Calculated properties

We ran PET-OMat-S+D3(BJ) (machine-learned potential) on a neutral Sn-on-Si antisite in Sn2GeSiO8 [P2/m] (48-atom cell, from the pure elements) and found that its formation enthalpy is 2.48 eV. We ran DFT-PBE on the (001) surface of NiB [Cmcm] (7.5 Å film) and found that its surface energy σ is 2.50 J/m2. When the (100) surface of HfTiO4 [I-4m2] (5.8 Å film) is calculated with DFT (LDA), the surface energy σ is 1.04 J/m2. When a sheet of Mo4Se7S [R3m] (2 layers) is calculated with rev-vdW-DF2 (remark: doubtful), the electron affinity χ is 4.10 eV. We ran PW91 on ordered Cd0.8Zn0.2Se0.6S0.4 [#8] and found that its electron band mass is 0.08 mₑ. We ran DFT-r2SCAN on TiNbCu4 (1 1 0) [#38] (3.8 Å film) (remark: doubtful: it includes the strain energy of another functional's geometry) and found that its surface energy σ is 1.98 J/m2. We ran DFT (LDA) on SnGe5 [#12] and found that its density of states N(E) averaged over approximately E_F ± 0.4 eV is 0.070 states/eV per atom. When a nanosheet of Sn5ZnO6 [#6] (2 layers) is calculated with HSE06@PBE (remark: doubtful), the electron affinity χ is 2.92 eV.